Calculations on HoZn2 (Imma) with PBEsol, quasi-harmonic to first order yield a mean linear thermal expansion from 300 to 1000 K by PBEsol of 15.5 10⁻⁶/K, a mean linear thermal expansion at 300 K by PBEsol of 15.1 10⁻⁶/K and a mean Grüneisen parameter at 300 K by PBEsol of 1.59.
With PBEsol, quasi-harmonic to first order, we obtain for SrNi₂P₄ (Fddd, No. 70) a mean linear thermal expansion from 300 to 1000 K by PBEsol of 11.3 10⁻⁶/K, a mean linear thermal expansion at 300 K by PBEsol of 10.2 10⁻⁶/K, a mean Grüneisen parameter at 300 K by PBEsol of 1.50 and a thermal pressure coefficient at 300 K by PBEsol of 3.34 MPa/K.
Calculations on TbOsPO (P4/nmm, No. 129) with PBEsol, quasi-harmonic to first order yield a mean linear thermal expansion from 300 to 1000 K by PBEsol of 7.7 10⁻⁶/K, a mean linear thermal expansion at 300 K by PBEsol of 7.1 10⁻⁶/K and a mean Grüneisen parameter at 300 K by PBEsol of 1.11.
With PBEsol, quasi-harmonic to first order, we obtain for Dy3InN (Pm-3m) a mean linear thermal expansion from 300 to 1000 K by PBEsol of 9.2 10⁻⁶/K, a mean linear thermal expansion at 300 K by PBEsol of 8.5 10⁻⁶/K, a mean Grüneisen parameter at 300 K by PBEsol of 1.36 and a thermal pressure coefficient at 300 K by PBEsol of 2.45 MPa/K.
With PBEsol, quasi-harmonic to first order, we obtain for Sc3P2 (Pnma) a mean linear thermal expansion from 300 to 1000 K by PBEsol of 10.7 10⁻⁶/K, a mean linear thermal expansion at 300 K by PBEsol of 9.7 10⁻⁶/K, a mean Grüneisen parameter at 300 K by PBEsol of 1.41 and a thermal pressure coefficient at 300 K by PBEsol of 2.91 MPa/K.